DFT results

We ran DFT-PBE on Li2NCl (P-6m2, hexagonal) and found that its volume is 13.2 Å³/atom.

When Cd5HgS6 (Cm, monoclinic) (biaxially strained by +1.5% in the (001) plane) is calculated with DFT-PBEsol, the theoretical band gap is 0.58 eV.

When Pt3Ni5Ge2Si2 (P3m1, trigonal) is calculated with DFT-PBEsol, the formation energy is -0.44 eV/atom.

When AgNa3O2 (R-3m, rhombohedral) is calculated with DFT-PBEsol (remark: without LO-TO splitting), the highest zone-center phonon is 510 cm-1.

We ran PBE+D3(BJ) on ordered W0.5Mo0.5S0.25Se1.75 (P3m1, trigonal) (biaxially strained by -0.5% in the (0001) plane) and found that its lattice constant a is 3.246 Å, its lattice constant c is 25.41 Å, its density is 8.195 g/cm³, its mean distance to the nearest neighbour is 2.508 Å, its shortest distance from W to its first shell of neighbours is 2.419 Å and its longest distance from W to its first shell of neighbours is 2.537 Å.

When AgNiMnO4 (Imma, orthorhombic) is calculated with DFT (r2SCAN), the magnetic moment is 0.57 μB/atom.

When SnGeC8 (R3m) is calculated with SevenNet-0 (machine-learned potential) (remark: without LO-TO splitting), the highest zone-center phonon is 1533 cm-1.

When a 2D form of ordered ReSe1.5S0.5 is calculated with DFT-PBE, the mean distance to the nearest neighbour is 2.458 Å, the height between the outermost atoms is 3.549 Å, the lattice constant a is 3.127 Å, the lattice constant b is 5.912 Å and the mean distance from the Re site to its 6 nearest neighbours is 2.519 Å.

As measured, GeS2 (phase not stated) has a band gap of 3.4 eV. When GeS2 (P42/nmc) is calculated with MS2, the theoretical band gap is 1.62 eV.

When Mn2OSe (P-4m2, tetragonal) (biaxially strained by +1% in the (001) plane) is calculated with DFT-PBEsol, the lattice constant a is 3.687 Å, the lattice constant c is 4.643 Å, the density is 5.389 g/cm³, the mean distance to the nearest neighbour is 2.089 Å, the shortest distance from Se to its first shell of neighbours is 2.480 Å and the longest distance from Se to its first shell of neighbours is 2.480 Å.

We ran DFT-PBEsol on ordered Bi2Se1.5Te1.5 (Pm, monoclinic) and found that its lattice constant a is 11.75 Å, its lattice constant b is 4.219 Å, its lattice constant c is 12.39 Å, its density is 7.867 g/cm³, its mean distance to the nearest neighbour is 2.870 Å and its β of the conventional cell is 90.88 °.

When wurtzite MgTe (P63mc) (+2% uniaxial strain along [1-100]) is calculated with r2SCAN+rVV10, the hole mass (harmonic mean over directions) is 0.503 m_e, the energy relative to the unstrained cell is 1.516 meV/atom and the uniaxial stress, positive in tension is 0.745 GPa.